TiN in Fm-3m, cleavage on the (111) plane, with a stepped cut in a cell of 5.98 × 5.98 Å at 60°
functional: RPBE on rescaled r2SCAN geometries
remark: not checked against measurements
relaxed work of separation W<sub>sep</sub> for the lowest-energy structure found with r2SCAN (both surfaces combined): 4.41 J m-2

AlN in #186, decohesion between adjacent (01-12) planes, wurtzite structure, a corrugated cut whose sides interlock by 0.61 Å, with N outermost on both sides
functional: PBEsol on rescaled r2SCAN geometries
remark: not checked against measurements; may depend on the slab's thickness
ideal work of separation to form two surfaces relaxed with (1×1) periodicity: 7.29 J m-2

Al in #225, cleavage fracture along a (111) sheet of H_i defects, hydrogen sheet concentration 7.26/nm², equivalent to 1 in every 2 primitive planar cells, neutral supercell, split at an interlayer distance of 2.30 Å
functional: RPBE on rescaled r2SCAN geometries
remark: not checked against measurements
relaxed cleavage energy (sum over both faces): 0.906 J m-2

WSe<sub>2</sub> in #194, decohesion between adjacent (0001) planes, polytype: 2H, plane spacing at the cut: 3.25 Å, termination: Se on each face
functional: optB88-vdW on rescaled r2SCAN+rVV10 geometries
remark: not checked against measurements
ideal work of separation to form two surfaces relaxed with (1×1) periodicity: 0.395 J m-2
rigid W<sub>sep</sub> (both faces together, unrelaxed): 0.395 J m-2
ideal cleavage strength (rigid separation, estimated at the r2SCAN+rVV10 peak-stress opening): 1.76 GPa

Co in P63/mmc, cleavage through a sheet of Fe on Co sites in the (0001) plane, 4.78 Fe per nm² or 1 per 4 primitive cells of the plane, neutral cell, cut between atomic planes 1.98 Å apart
functional: PBEsol
remark: not checked against measurements
relaxed cleavage energy (sum over both faces): 5.03 J m-2

CeO<sub>2</sub> in #225, decohesion between adjacent (111) planes, fluorite lattice, both fracture surfaces ending in O layers, originally 1.57 Å apart
functional: PBEsol on rescaled r2SCAN geometries
remark: not checked against measurements
ideal work of separation to form two surfaces relaxed with (1×1) periodicity: 1.604 J m-2
rigid W<sub>sep</sub> (both faces together, unrelaxed): 1.621 J m-2
peak cohesive stress in unrelaxed cleavage, approximated by the stress at r2SCAN's peak-stress opening: 14.9 GPa

LiNbO3 in R3c, cleavage on the (01-12) plane, LiNbO3-type structure, cut between atomic planes 0.98 Å apart, with Li outermost on one side and O on the other
functional: r2SCAN+rVV10 on r2SCAN geometries
remark: not checked against measurements; may depend on the slab's thickness
ideal work of separation to form two surfaces relaxed with (1×1) periodicity: 2.19 J m-2
rigid W<sub>sep</sub> (both faces together, unrelaxed): 3.05 J m-2

PbTe in #225, decohesion between adjacent (100) planes, cleaved between atomic layers 3.27 Å apart, each surface terminated by both Pb and Te
functional: r2SCAN
remark: not checked against measurements
ideal work of separation to form two surfaces relaxed with (1×1) periodicity: 0.443 J m-2
rigid W<sub>sep</sub> (both faces together, unrelaxed): 0.546 J m-2
σ<sub>max</sub> of the rigid traction–separation curve: 3.93 GPa
critical opening δ<sub>c</sub> at peak cohesive stress: 0.45 Å
unrelaxed work of separation per bond broken: 0.36 eV

CoSi<sub>2</sub> in #225, decohesion between adjacent (311) planes, cubic fluorite, opposite faces terminated by Co and Si respectively, layer spacing 0.40 Å at the cleavage plane
functional: r2SCAN+rVV10 on r2SCAN geometries
remark: not checked against measurements; may be of another magnetic state; r2SCAN probably overstates the clean faces' magnetism
ideal work of separation to form two surfaces relaxed with (1×1) periodicity: 4.83 J m-2
rigid W<sub>sep</sub> (both faces together, unrelaxed): 5.36 J m-2
peak cohesive stress in unrelaxed cleavage, approximated by the stress at r2SCAN's peak-stress opening: 32.3 GPa

Be in #194, decohesion between adjacent (10-10) planes, split where the atomic layer spacing is 1.31 Å
functional: r2SCAN
remark: not checked against measurements
ideal work of separation to form two surfaces relaxed with (1×1) periodicity: 3.92 J m-2
rigid W<sub>sep</sub> (both faces together, unrelaxed): 4.10 J m-2
σ<sub>max</sub> of the rigid traction–separation curve: 34.7 GPa
critical opening δ<sub>c</sub> at peak cohesive stress: 0.54 Å
unrelaxed work of separation per bond broken: 0.34 eV

NaCl in #225, decohesion between adjacent (210) planes, cleaved between atomic layers 1.25 Å apart, each surface terminated by both Na and Cl
functional: r2SCAN
remark: not checked against measurements
ideal work of separation to form two surfaces relaxed with (1×1) periodicity: 0.649 J m-2
rigid W<sub>sep</sub> (both faces together, unrelaxed): 0.713 J m-2
σ<sub>max</sub> of the rigid traction–separation curve: 4.16 GPa
critical opening δ<sub>c</sub> at peak cohesive stress: 0.6 Å
unrelaxed work of separation per bond broken: 0.26 eV

SiC in #186, decohesion between adjacent (10-10) planes, 4H structure, split between atomic planes spaced by 0.89 Å, each face exposing both silicon and carbon
functional: r2SCAN+rVV10 on r2SCAN geometries
remark: not checked against measurements
ideal work of separation to form two surfaces relaxed with (1×1) periodicity: 6.85 J m-2
rigid W<sub>sep</sub> (both faces together, unrelaxed): 8.03 J m-2
peak cohesive stress in unrelaxed cleavage, approximated by the stress at r2SCAN's peak-stress opening: 57.2 GPa

HfO<sub>2</sub> in #14, decohesion between adjacent (010) planes, monoclinic baddeleyite phase, a < b < c, β = 100°, cleaved between atomic layers 0.08 Å apart, both surfaces O-terminated
functional: r2SCAN
remark: not checked against measurements; may depend on the slab's thickness; the slab may have begun to change phase, so it may depend on the thickness
ideal work of separation to form two surfaces relaxed with (1×1) periodicity: 3.33 J m-2

MgF<sub>2</sub> in #136, decohesion between adjacent (110) planes, tetragonal rutile structure, split between adjacent fluorine planes spaced 0.69 Å apart
functional: PBEsol on rescaled r2SCAN geometries
remark: not checked against measurements
ideal work of separation to form two surfaces relaxed with (1×1) periodicity: 1.358 J m-2
rigid W<sub>sep</sub> (both faces together, unrelaxed): 1.762 J m-2
peak cohesive stress in unrelaxed cleavage, approximated by the stress at r2SCAN's peak-stress opening: 13.4 GPa

Cu in Fm-3m, cleavage through a sheet of Se on Cu sites in the (111) plane, 4.52 Se per nm² or 1 per 4 primitive cells of the plane, neutral cell, cut between atomic planes 2.06 Å apart
functional: RPBE on rescaled r2SCAN geometries
remark: not checked against measurements
relaxed cleavage energy (sum over both faces): 1.183 J m-2

HfSi2 in Cmcm, cleavage on the (010) plane, C49 structure, axes c < a < b, with a stepped cut in a cell of 3.64 × 7.31 Å
functional: RPBE on rescaled r2SCAN geometries
remark: not checked against measurements
relaxed work of separation W<sub>sep</sub> for the lowest-energy structure found with r2SCAN (both surfaces combined): 2.85 J m-2